(0001)-oriented wurtzite Zn₀.₆₇Mg₀.₃₃O between shorted (110)-oriented tungsten electrodes (8 cation planes thick, ordered alloy with zigzag chains of the rarer cation, bcc W strained to fit the film, single domain, planes counted from the interface that the polarization points away from) was studied in r2SCAN+rVV10 (remark: not checked against measurements; the electrode is strained by up to 5.7%; an interface reacted), where its out-of-plane polar cation-anion offset in cation plane 7 equals 0.61 Å and its out-of-plane polar cation-anion offset in cation plane 8 equals 0.61 Å.
the pre-reaction complex of the gas-phase protolysis Ta(CH₃)₃Cl₂ + PH₃ → Ta(CH₃)₃(PH₂)Cl + HCl (spin singlet) was studied in r2SCAN-D4//ωB97X-D3(BJ) (remark: not checked against measurements), where its enthalpy at 298 K relative to the separated reactants equals 1.5 kJ/mol.
Within r2SCAN, an O atom (bonded to 2 In and 2 Zn; 2.86 Å from the defect) at interstitial H (charge -1; as H on metal; nearest metals In at 1.8 Å, Zn at 2.5 Å, Zn at 2.6 Å, Zn at 2.7 Å and Zn at 3.2 Å) in amorphous indium zinc oxide with an atomic In:Zn ratio of 1:3 (remark: not checked against measurements; a learned potential made the glass; usually not the lowest form at this charge; without the cell's charged background, about 0.2 eV higher per unit of positive charge; with the core hole its sign may differ) is found to have an initial-state O 1s binding-energy shift (relative to its element's mean in the defect-free film) of -0.04 eV and an initial-state O 1s binding-energy shift (relative to the same atom without the defect) of -0.05 eV.
Within r2SCAN, an extra Br atom in amorphous TiSi (in one cell, at the most stable site, with nearby atoms Ti 2.49, Ti 2.51, Ti 2.55, Ti 2.60, Ti 2.68 Å away) (remark: a most stable site has a host atom moved to another place, and a lower one may have been missed; a learned potential made the glass) is found to have a vibrational frequency of Br in the fixed host (lowest of three modes) of 169 cm⁻¹, a vibrational frequency of Br in the fixed host (middle of three modes) of 191 cm⁻¹ and a vibrational frequency of Br in the fixed host (highest of three modes) of 225 cm⁻¹.
gaseous SiMeCl (name: chloro(methyl)silicon) was studied in binary-encounter-Bethe (BEB) theory on Hartree-Fock orbitals with an ωB97M-V threshold (remark: this method missed its lab check), where its peak total electron-impact ionization cross section equals 9.62 Å².
An O atom (bonded to 4 In; 3.03 Å from the defect) at an O vacancy with one H 2.7 Å away (charge -1; as H on metal; the missing O was bonded to 3 In; the metals nearest to the vacant site are Ga at 1.6 Å, In at 2.1 Å, In at 2.1 Å, In at 2.2 Å and In at 3.9 Å) in amorphous oxide with a metal composition of In:Ga:Zn = 10:1:1 was studied in HSE06 on r2SCAN geometries (remark: such values missed their lab check; a learned potential made the glass; it may ionize in a larger cell; metals trap two of the electrons, and in HSE06 such forms are almost never as stable as charge +1), where its quadrupole coupling C_Q of ¹⁷O equals 2.90 MHz.
ZrO₂ with the monoclinic P21/c structure and dual cation substitution by La (6.25%) and Ta (6.25%) (Zr₂₈La₂Ta₂O₆₄ SQS supercell, one configuration, matched to the polar phase's (001) plane at +2% biaxial strain, own lowest-energy orientation) was studied in r2SCAN+rVV10, where its mean Bader charge of O equals -1.33 e.
Within PBEsol, the band of the O-H stretch of weakly hydrogen-bonded OH bonded to three La (the higher in wavenumber of 2 such; one mode per cell) at the reacting site after the step O-HfCl3* + H2O → O-HfCl2(OH)* + HCl (earlier: HfCl4 binds at O-H and loses Cl as HCl) on hydroxylated (0001) surface of hexagonal La₂O₃ with 10.0 OH groups per square nanometer (cell area 1.2 nm²) (remark: not checked against measurements; one of several forms of this termination; the product may have lower forms) is found to have an infrared intensity (per cell, field normal to the surface) of 14 km/mol.
An unsupported 1.78-nm-thick nanosheet with (101̄0) faces, made of hexagonal titanium (Ti) (space group P6₃/mmc) (14 atomic layers thick, both Ti surface layers 0.85 Å above the subsurface layer as cut, current in the [12̄10] direction at 300 K) was studied in r2SCAN (remark: not checked against measurements; magnetic here, unlike the bulk, perhaps spuriously; functionals differ widely on its moments; the density wasn't fully converged; its bands differ slightly from the self-consistent ones), where its ballistic conductance per width equals 13.2 G₀/nm, its ballistic conductance per cross-sectional area equals 0.577 ×10¹⁵ S/m², its ratio to the bulk's ballistic conductance per area equals 0.942, its ratio to the bulk's conductivity (at the same constant relaxation time) equals 0.797 and its share of the ballistic conductance in the majority spin channel equals 55 %.
the gas-phase oxidative addition MoHCp(CO)2 + N2H4 → MoH(NH2)2Cp(CO)2 was studied in ωB97X-D3(BJ), where its Hirshfeld charge on the Mo in the first reactant equals 0.36 e, its N-N distance (reacting bond in the second reactant) equals 1.42 Å, its N-N Mayer bond order (reacting bond in the second reactant) equals 1.08 and its Hirshfeld charge on the N at the reaction site in the second reactant equals -0.23 e.
the gas-phase protolysis WCl6 + PH3 → W(PH2)Cl5 + HCl was studied in r2SCAN-D4//ωB97X-D3(BJ) (remark: the same calculation in ωB97M-V missed its lab check on transition metals' reaction enthalpies), where its reaction enthalpy at 298 K equals 67.7 kJ/mol.
Within r2SCAN+rVV10, a single Bi adatom on bare AlN(10-10) is found to have a distance to the nearest N atom (at its lowest site) of 2.30 Å, a height above the clean surface's outermost atom (at its lowest site) of 2.06 Å, a Bader charge (at its lowest site) of -0.09 e and a magnitude of its Hirshfeld spin moment (at its lowest site) of 0.82 μB.
Within HSE06, Br on Sb's site in GaAlSb2 (space group P-4m2) (an ordered alloy) (remark: a further charge may be stable) is found to have a highest stable charge of 2 e and a lowest stable charge of 0.00 e.
Interstitial Ag in YAG (Y3Al5O12) (space group Ia-3d) was studied in r2SCAN (remark: the guest may have taken a host atom's site), where its Bader charge of the Ag atom (defect charge -1) equals -0.64 e.
Within RPBE + harmonic transition-state theory on rescaled r2SCAN geometries and vibrations, diffusion of interstitial N in hexagonal AlCTa₂ (space group P6₃/mmc) (parallel to the (001) plane, where diffusion is fastest, p(N₂) = 1 bar, dilute limit, compound formation neglected) (remark: not checked against measurements; one saddle of the network is mostly a move of host atoms, with an assumed prefactor; beyond the dilute limit, so only a formal value) is found to have a log10 of the permeability in atoms/(m s) (100 °C) of -3.5, a log10 of the permeability in atoms/(m s) (400 °C) of 6.0 and a log10 of the permeability in atoms/(m s) (800 °C) of 10.4.
the gas-phase reaction Ta(CF3)Cl4 → TaCl4 + CF3 was studied in a collision-limit estimate on r2SCAN-D4//PBE0-D3(BJ) (remark: not checked against measurements), where its log10 of an upper bound on the high-pressure rate constant in s⁻¹ (200 °C) equals -2.2 and its log10 of an upper bound on the high-pressure rate constant in s⁻¹ (300 °C) equals 1.5.
Within HSE06 on r2SCAN geometries, an O atom (bonded to 2 In, 1 Ga and 1 Zn; 3.40 Å from the defect) at interstitial H (charge +1; as a hydroxyl; nearest metals In at 2.6 Å, In at 2.6 Å, In at 2.6 Å, Zn at 2.7 Å and Zn at 3.0 Å) in amorphous InGaZnO₄ cooled from the melt at 3 K/ps (remark: such values missed their lab check; a learned potential made the glass) is found to have a quadrupole coupling C_Q of ¹⁷O of -2.53 MHz.
Within HSE06, Si at a Hf site in the (011) twin boundary of the monoclinic HfO₂ polymorph (defect charge 0, 1 atom per 1.13 nm² of GB plane) (remark: not checked against measurements) is found to have a segregation energy from a substitutional site in bulk HfO2 (negative if bound) (most stable site) of -2.13 eV.
Within harmonic transition-state theory on RPBE//rev-vdW-DF2, the reaction Ru(cyclo[C(CH2CH2)CHCHCHCH])(EtCp)* → Ru(EtCp)* + cyclo[C(CH2CH2)CHCHCHCH]* on Al/Ru-terminated RuAl(110) (remark: an adsorbate's ring lies on the surface, and has nearly left its metal) is found to have a log10 of the forward rate constant in s⁻¹ (200 °C) of 6.9, a log10 of the forward rate constant in s⁻¹ (300 °C) of 8.1 and a log10 of the forward rate constant in s⁻¹ (400 °C) of 8.9.
Within r2SCAN+rVV10, the reaction Si-N + HCl → Si-Cl + H-N of one molecule with one Si-N bond in amorphous Si₅₂N₅₆H₁₆ (a model of Si-rich SiN:H at 13 at.% H concentration) (one bond picked for low ETS, r = 1.76 Å, attacked Si coordination: 3 N + 1 Si, leaving N coordination: 3 Si at 106°/117° to the bond) (remark: the glass is a bond-switching model; the attacked bond doesn't fully break) is found to have a zero-point correction to the reaction energy (from the free gas and the empty glass) of 0.17 eV.
a vacant O site near the interface of SiO₂ on both polar faces of GaN (1.1 Å into the amorphous SiO2 from interface 2, the N face, (000-1), of GaN against SiO2, total charge 0, reaction: Si-Si + H2O → Si-OH + H-Si) was studied in r2SCAN + harmonic transition-state theory (remark: one path at one site in one model; an end point may not be fully relaxed; the path dips below its end; only H's modes are counted; no tunnelling; not checked against measurements), where its kinetic isotope effect on the reverse rate, hydrogen over deuterium (at 125 °C) equals 2.7 and its kinetic isotope effect on the reverse rate, hydrogen over deuterium (at 400 °C) equals 1.9.
Within harmonic transition-state theory on rev-vdW-DF2, the elementary step Mo((CH₃)₃CN)2Cl₂* → Mo((CH₃)₃CN)Cl₂* + (CH₃)₃CN* on an Si-precovered (11.4 nm⁻²) Mo(110) slab (surface cell area 1.75 nm²) (remark: this method missed its lab check on clean surfaces' barriers; the barrier may be too high, as the path starts above the reactants' lowest state; the surface itself rearranges; may be too fast, as any rise to the separated fragments isn't counted) is found to have a log10 of the reaction probability per collision from the gas (300 °C) of 0.0.
The band of the N-H stretch of weakly hydrogen-bonded NH bonded to two Si (one mode per cell) at the reacting site after the step O-H* + HfCl4 → O-HfCl3* + HCl on β-Si₃N₄(0001) with surface densities of 6.0 nm⁻² for OH and 6.0 nm⁻² for NH (cell area 1.5 nm²) was studied in r2SCAN+rVV10 (remark: such values missed their lab check in r2SCAN+rVV10; the product may have lower forms; rough for a hydrogen-bonded group), where its anharmonic wavenumber (Morse estimate) equals 3315 cm-1.
the SiH₂Cl₂* → SiHCl₂* + H* elementary reaction on Si-terminated IrSi ((011) facet, axes b < a < c) with an Cl precoverage of 8.9 per nm² (surface cell area 1.57 nm²) was studied in optB88-vdW//rev-vdW-DF2 (remark: the same calculation in rev-vdW-DF2 missed its lab check on clean surfaces' barriers), where its activation barrier from the adsorbed reactant equals 1.13 eV, its energy of the transition state relative to the gas-phase reactant equals 0.70 eV and its energy of the transition state less that on the clean surface, both relative to the gas equals 1.09 eV.
Within PBEsol on r2SCAN+rVV10 geometries, a t-ZrO₂ (101) slab in vacuum (P42/nmc, 6 cation layers) (indexed on a 3.6 × 3.6 × 5.2 Å cell, with 2 H2O taken up on each face, doped with 1 Ti for Zr per 45 Å² cell, dopants in the second cation layer) (remark: not checked against measurements; sensitive to the arrangement of H) is found to have a change on doping in the vacuum-level step (face near the dopants minus far face) of 0.17 eV.
Within r2SCAN ΔSCF, a Zn atom (with a share of the trapped electrons; neighbours O at 1.94 and 1.98 Å; nearest metal Zn at 2.58 Å; 2.56 Å from the defect) at an O vacancy holding one H (charge -1; as H on metal; the missing O was bonded to 1 Ga and 3 Zn; nearest metals Ga at 1.8 Å, Zn at 2.6 Å, Zn at 2.6 Å, Zn at 2.7 Å and Ga at 2.8 Å) in amorphous gallium zinc oxide with an atomic Ga:Zn ratio of 1:1 (remark: not checked against measurements; a learned potential made the glass; metals trap two of the electrons; includes a lasting rearrangement of the glass; without the cell's charged background, about 0.2 eV higher per unit of positive charge) is found to have a core-level Zn 2p binding-energy shift (relative to its element's mean in the defect-free film) of 0.60 eV.
The reaction (O)2ZrCl2* + H2O → (O)2ZrCl(OH)* + HCl (co-reactant's ligand exchange; following O-H* + ZrCl4 → O-ZrCl3* + HCl and then O-H* + O-ZrCl3* → (O)2ZrCl2* + HCl; the grafted Zr is bonded to two O and one OH of the surface) on a-SiO₂ (4.1 OH/nm²) (1.45 nm² supercell) was studied in HSE06-D3(BJ)//r2SCAN+rVV10 (remark: one patch of a glass that a learned potential made), where its lowest unoccupied level of the slab (after the step, with any gaseous product gone, relative to vacuum) equals -2.09 eV.
An I-for-Te substitution (ITe) in rhombohedral Bi₃SbTe₆ (space group R3̄m) (chemically ordered alloy, 3a site, 6 Bi neighbors, mean bond length 3.26 Å) was studied in DD-RSH-CAM (remark: a further charge may be stable; this method missed its lab check), where its highest stable charge equals 1 e and its lowest stable charge equals 0.00 e.
Within ωB97M-V/C-PCM//B3LYP-D4, H₂SO₄-mediated Si–O bond hydrolysis in Si(OSiH₃)₃–OH (SiO₂ cluster model) in water (extra explicit H2O: 3, etchant: 1 mol/L, preassociated, mechanism: associative) (remark: this method missed its lab check) is found to have a Gibbs energy of the reactant complex relative to the separated reactants (25 °C) of 18.3 kJ/mol, a Gibbs energy of the first transition state relative to the separated reactants (Si-O forms and H transfer, 25 °C) of 66.6 kJ/mol, a Gibbs energy of the intermediate relative to the separated reactants (adduct, 25 °C) of 62.5 kJ/mol, a Gibbs energy of the second transition state relative to the separated reactants (Si-O breaks and H transfer, 25 °C) of 69.4 kJ/mol and a Gibbs energy of the product complex relative to the separated reactants (25 °C) of 21.7 kJ/mol.
An Al atom (in CH3AlCl; bonded to C and Cl, and to 2 N and Ga of the surface) of reacted AlMe2Cl (split into CH3AlCl (on Ga and N) and CH3 (on Ga)) on clean GaN(101̄0) (adsorbed at an areal density of 1.01/nm²) was studied in PBEsol ΔSCF on r2SCAN+rVV10 geometries (remark: not checked against measurements; other products may be lower), where its core-level Al 2p3/2 binding-energy shift (relative to Al bonded to 2 C and Cl in gaseous AlMe2Cl) equals -1.58 eV.
Within HSE06, a Sc-for-Zr substitution (ScZr) in baddeleyite (zirconium dioxide) is found to have a distance from the Sc atom to its nearest neighbour, O (charge +1) of 2.07 Å and a displacement of the Sc atom from the lattice site (charge +1) of 0.21 Å.
Within ωB97M-V/C-PCM//B3LYP-D4, the Si–N bond-breaking reaction between H₃PO₄ and SiF₃-NHSiH₃ (silicon nitride in the cluster approximation) under aqueous conditions (no additional explicit H2O molecules, 1 mol/L etchant, associative route) (remark: this method missed its lab check; the change with temperature is unreliable; ωB97M-V's Si-N barriers are far below those from measured etch rates) is found to have a log10 of the Eyring rate per bond in s⁻¹ (80 °C, 1 mol/L of etchant) of 6.8 and a log10 of the Eyring rate per bond in s⁻¹ (160 °C, 1 mol/L of etchant) of 6.4.